Tb3WO6(BO3) (P63), Ce on Tb's site, in the growth that favours it most by r2SCAN with HSE06 band edges (remark: further charges may be stable) => midgap formation energy -0.53 eV
marcasite FeTe₂, N on the Te site (NTe), in the growth that favours it most by r2SCAN with HSE06 band edges => midgap formation energy 4.27 eV